Computed values

[hybrid DFT (HSE06)] Sc2Mo3O12 (space group Pbcn): static relative permittivity = 8.6
[hybrid DFT (HSE06)] Mg6TiO8 (space group Fm-3m): ΔEf = -2.87 eV per atom